First-principles data

AuCdNi2 (space group P4/mmm), uniaxial [100] strain of -1% by PBEsol+DMFT -> largest lasting moment of a d shell in the paramagnet 0.234 μB, largest instantaneous moment of a d shell 0.964 μB, mass enhancement of the quasiparticles 1.966
CN3V2Zr2 (space group Pm) by PBEsol+DMFT -> largest lasting moment of a d shell in the paramagnet 0.427 μB, largest instantaneous moment of a d shell 1.812 μB, mass enhancement of the quasiparticles 1.435
InMnSi (space group Pmmm) by PBEsol+DMFT -> largest lasting moment of a d shell in the paramagnet 1.311 μB, largest instantaneous moment of a d shell 2.296 μB, mass enhancement of the quasiparticles 2.865
CoNbSi2 (space group P4/nmm) by PBEsol+DMFT -> largest lasting moment of a d shell in the paramagnet 0.110 μB, largest instantaneous moment of a d shell 1.720 μB, mass enhancement of the quasiparticles 1.220
AuCuF6 (space group R-3) by PBEsol+DMFT -> largest lasting moment of a d shell in the paramagnet 0.354 μB, largest instantaneous moment of a d shell 0.983 μB
Mg6N6NbTa (space group Amm2) by PBEsol+DMFT -> largest lasting moment of a d shell in the paramagnet 0.025 μB, largest instantaneous moment of a d shell 1.527 μB
ilmenite-type ZnTiO3 (space group R-3) by PBEsol+DMFT -> largest lasting moment of a d shell in the paramagnet 0.051 μB, largest instantaneous moment of a d shell 1.172 μB
FePt2Zn (space group P4/mmm) by PBEsol+DMFT -> largest lasting moment of a d shell in the paramagnet 2.778 μB, largest instantaneous moment of a d shell 2.941 μB
O6TaVZn (space group P1) by PBEsol+DMFT -> largest lasting moment of a d shell in the paramagnet 0.061 μB, largest instantaneous moment of a d shell 1.477 μB
PtS2Se2Ti (space group P-3m1) by PBEsol+DMFT -> largest lasting moment of a d shell in the paramagnet 0.034 μB, largest instantaneous moment of a d shell 1.470 μB, mass enhancement of the quasiparticles 1.103
CrRu4Ta3 (space group Im-3m) by PBEsol+DMFT -> largest lasting moment of a d shell in the paramagnet 3.701 μB, largest instantaneous moment of a d shell 3.898 μB
CoIrSi4 (space group R-3m) by PBEsol+DMFT -> largest lasting moment of a d shell in the paramagnet 0.053 μB, largest instantaneous moment of a d shell 1.281 μB, mass enhancement of the quasiparticles 1.044
SrRh2As2 (space group I4/mmm), +1.2% uniaxial strain along [001] by PBEsol+DMFT -> largest lasting moment of a d shell in the paramagnet 0.086 μB, largest instantaneous moment of a d shell 1.209 μB, mass enhancement of the quasiparticles 1.080
NiAuIn (space group Imma) by PBEsol+DMFT -> largest lasting moment of a d shell in the paramagnet 0.072 μB, largest instantaneous moment of a d shell 0.979 μB, mass enhancement of the quasiparticles 1.302
Al3CrGa (space group R-3m) by PBEsol+DMFT -> largest lasting moment of a d shell in the paramagnet 0.109 μB, largest instantaneous moment of a d shell 1.903 μB, mass enhancement of the quasiparticles 1.207
Pt2RuV (space group P4/mmm) by PBEsol+DMFT -> largest lasting moment of a d shell in the paramagnet 0.474 μB, largest instantaneous moment of a d shell 1.904 μB, mass enhancement of the quasiparticles 1.326
CoGeMnZr (space group F-43m), under biaxial strain of +3% in the (001) plane by PBEsol+DMFT -> largest lasting moment of a d shell in the paramagnet 1.007 μB, largest instantaneous moment of a d shell 2.107 μB, mass enhancement of the quasiparticles 1.798
AlAuNiZr (space group P-3m1) by PBEsol+DMFT -> largest lasting moment of a d shell in the paramagnet 0.051 μB, largest instantaneous moment of a d shell 1.025 μB, mass enhancement of the quasiparticles 1.097
O2PdRh delafossite, uniaxial [11-20] strain of -1% by PBEsol+DMFT -> largest lasting moment of a d shell in the paramagnet 0.131 μB, largest instantaneous moment of a d shell 1.033 μB, mass enhancement of the quasiparticles 1.309
MoPt4 (space group I4/m) by PBEsol+DMFT -> largest lasting moment of a d shell in the paramagnet 0.118 μB, largest instantaneous moment of a d shell 1.802 μB, mass enhancement of the quasiparticles 1.040
ordered Zr0.5Ti0.5Zn2 (space group F-43m), under biaxial strain of +0.75% in the (001) plane by PBEsol+DMFT -> largest lasting moment of a d shell in the paramagnet 1.136 μB, largest instantaneous moment of a d shell 1.979 μB, mass enhancement of the quasiparticles 1.694
CCrTi (space group P4/nmm) by PBEsol+DMFT -> largest lasting moment of a d shell in the paramagnet 0.135 μB, largest instantaneous moment of a d shell 1.916 μB, mass enhancement of the quasiparticles 1.220
Mn2SnS4 (space group Cmmm), +0.75% shear strain between [010] and [100] by PBEsol+DMFT -> largest lasting moment of a d shell in the paramagnet 4.776 μB, largest instantaneous moment of a d shell 4.798 μB
GaMgTiZn (space group Pmmm) by PBEsol+DMFT -> largest lasting moment of a d shell in the paramagnet 0.292 μB, largest instantaneous moment of a d shell 1.746 μB, mass enhancement of the quasiparticles 1.280